DFT results

r²SCAN on HSE06 geometries run on diamond cubic elemental silicon, substitutional vanadium, charge 0, spin 1/2, about D2d symmetry, nucleus: V with 4 Si at 2.45 to 2.46 Å, part of the defect and with the most spin (remark: not checked against measurements; the ground state is unsure; sensitive to the k-mesh) finished: quadrupole coupling constant e²qQ/h for ⁵¹V = -4.36 MHz
DD-PBE0 on HSE06 geometries run on InGaZnO4 (P2/m), vanadium (V, which isn't a vacancy) on Ga's site, Ga and Zn ordered in rows, charge +1, spin 1/2, about Cs symmetry, nucleus: V with 5 O at 1.71 to 2.12 Å, part of the defect and with the most spin (remark: not checked against measurements) finished: quadrupole coupling constant e²qQ/h for ⁵¹V = -8.30 MHz